[PBE+D3(BJ)] rhombohedral TaS2 (tantalum disulfide) in R-3m, #166, 2D form, 1L nanosheet: enthalpy of formation = -1.0 eV per atom
[PBEsol] rhombohedral aluminum carbide: enthalpy of formation = -0.1 eV per atom; vs experiment: formation enthalpy -49.5 kcal/mol, or -0.307 eV/atom (rhombohedral)
[PET-MAD-S 1.6 (machine-learned potential)] orthorhombic Au2SiP2 in Cmcm, #63: enthalpy of formation = 0.2 eV per atom
[PBE+D3(BJ)] ZrTiSeTe3 in Pm: enthalpy of formation = -0.9 eV per atom
[MACE-MPA-0 (machine-learned potential)] monoclinic Ge2STe in Cm, #8: enthalpy of formation = -0.1 eV per atom
[PBE] tetragonal GeSc2Se4 in I-4m2, #119: enthalpy of formation = -1.2 eV per atom
[PBE] rhombohedral In2AlBO6 in R32, #155: enthalpy of formation = -2.0 eV per atom
[MACE-MPA-0 (machine-learned potential)] orthorhombic Pt2SiGe in Pmc2_1, #26: enthalpy of formation = -0.6 eV per atom
[PBE+SOC] GaSc3SeTe5 in Pm (remark: doubtful: it includes the strain energy of another functional's geometry): enthalpy of formation = -1.0 eV per atom
[MACE-MPA-0 (machine-learned potential)] Ga2LaYO6 in R32: enthalpy of formation = -2.8 eV per atom
[MACE-MPA-0 (machine-learned potential)] orthorhombic Na3BaSr2P3 in Amm2, #38: enthalpy of formation = -0.8 eV per atom
[PBE+rVV10L] monoclinic TiMo3Ge8 in Pm, #6 (remark: doubtful: it includes the strain energy of another functional's geometry): enthalpy of formation = -0.2 eV per atom
[r²SCAN] GeBiSb3Te7 in P3m1 (remark: doubtful: it includes the strain energy of another functional's geometry): enthalpy of formation = -0.1 eV per atom
[PBE] monoclinic BiTaSe4 in Cm, #8, 2D form, 1L nanosheet (remark: doubtful: it includes the strain energy of another functional's geometry): enthalpy of formation = -0.4 eV per atom
[PBE+D3(BJ)] Zr3TaSe8 in P2/m: enthalpy of formation = -1.2 eV per atom
[MACE-MPA-0 (machine-learned potential)] CsCl-type RuSi in Pm-3m: enthalpy of formation = -0.6 eV per atom; vs experiment: RuSi (phase not stated): formation enthalpy -67 kJ/mol (298 K)